compound	space group	method	average volume per atom [Å^3/atom]
MgInP2C2	Pmm2	DFT-PBEsol	17
Cr2Si	P-3m1	PET-OMat-S (machine-learned potential)	12